Q: What does HSE06 give for MgHg4STe4 (space group I-4m2, #119) (biaxial ε_∥ = -0.75%, (001) plane)?
A: The theoretical E_g is 0.48 eV.

Q: What does r2SCAN give for Ag2Ga2GeO6 (space group C2/m, #12) (at p = 3 GPa)?
A: The theoretical E_g is 1.50 eV.